PBE+D3 run on cadmium oxide (110) surface (F-43m, #216), 3.6-Å-thick slab finished: conduction band minimum below the vacuum level = 4.57 eV
WC run on α-quartz SiO2 (P3221), (0001) surface, 9.1 Å film finished: conduction band minimum below the vacuum level = 4.66 eV; vs measured: SiO2 (amorphous): electron affinity = 0.9 eV (298 K)
HSE06@PBE run on InGaSe2 (P63mc), sheet, 4 layers (remark: doubtful) finished: conduction band minimum below the vacuum level = 4.81 eV
PBE+D3(BJ) run on arsenic telluride (C2/m, #12), 2D sheet, 2 ML finished: conduction band minimum below the vacuum level = 4.15 eV
HSE06 run on paratellurite (tellurium dioxide), (001) surface plane, 5.6-Å-thick slab finished: conduction band minimum below the vacuum level = 4.48 eV
PBE run on ordered ZnSe0.5S0.5 (11-20) surface (P3m1, #156), 3.9-Å-thick slab finished: conduction band minimum below the vacuum level = 2.51 eV
PW91 run on AgInTe2 (R3m), (11-20) surface, 4.6 Å film finished: conduction band minimum below the vacuum level = 3.85 eV
LDA run on ordered Ga0.5Al0.5As (11-20) surface (P3m1, #156), 16.0-Å-thick slab finished: conduction band minimum below the vacuum level = 4.23 eV
r²SCAN run on marcasite-type iron diselenide (010) surface, 17.4-Å-thick slab (remark: doubtful) finished: conduction band minimum below the vacuum level = 4.86 eV
PBE+D3(BJ) run on PbO (Pmn21), sheet, 3 layers (remark: doubtful: the k-points may have missed a band edge, or a crossing of bands) finished: conduction band minimum below the vacuum level = 2.62 eV
LDA run on Sb2Ge3O9 (P63/m, #176), 2D sheet, 1L nanosheet finished: conduction band minimum below the vacuum level = 2.27 eV
PBEsol run on GaAl5N6, (10-10)-cut slab, t_film ≈ 9 Å, surface ∥ parent {11-20}_hex, In replacing the outermost Al finished: conduction band minimum below the vacuum level = 4.01 eV